Simulation summary

Within r²SCAN, a random alloy of Co0.733Rh0.267Al [Pm-3m] is found to have an average magnitude of the local Co spin moment (atomic spheres) of 0.68 Bohr magnetons and an average magnitude of the local Rh spin moment (atomic spheres) of 0.07 Bohr magnetons.